N on O's site next to Sr on Hf's site in monoclinic HfO2 (space group P21/c) (charge +2, spin 1/2, on the O site with 3 Hf at a mean 2.08 Å, about C1 symmetry, nucleus: O with 4 Hf at 2.09 to 2.28 Å, 2.43 Å from the atom with the most spin) was studied in PBEsol on HSE06 geometries, where its isotropic hyperfine interaction with the oxygen-17 nucleus equals -11.4 MHz, its anisotropic part b of the ¹⁷O hyperfine interaction (A∥ = a_iso + 2b) equals -3.77 MHz, its ¹⁷O NQCC equals -0.90 MHz and its spin-up minus spin-down electron count in the atom's Voronoi cell equals 0.022 electrons.

A substitutional Ag impurity at the Al site in alpha-Al2O3 (space group #167) (charge +1, spin 1/2, about C1 symmetry, nucleus: O with 3 Al at 1.83 to 1.94 Å and 1 Ag at 2.07 Å, 2.07 Å from the atom with the most spin) was studied in PBEsol on HSE06 geometries, where its isotropic hyperfine interaction with the oxygen-17 nucleus equals -47.0 MHz, its anisotropic part b of the ¹⁷O hyperfine interaction (A∥ = a_iso + 2b) equals -35.4 MHz, its ¹⁷O NQCC equals -3.79 MHz and its spin-up minus spin-down electron count in the atom's Voronoi cell equals 0.212 electrons.